With CCSD(T)//ωB97X-D3(BJ), we obtain for the gas-phase ion-pair formation e⁻ + HfCl2Br2 → HfClBr2⁺ + Cl⁻ + e⁻ (remark: not checked against measurements) a thermodynamic threshold energy at 0 K of 9.33 eV.
With r²SCAN-D4//ωB97X-D3(BJ), we obtain for the electron-induced dipolar dissociation of gaseous SnCl3 into Cl⁻ and SnCl2⁺ (remark: not checked against measurements) a thermodynamic threshold energy at 0 K of 8.26 eV.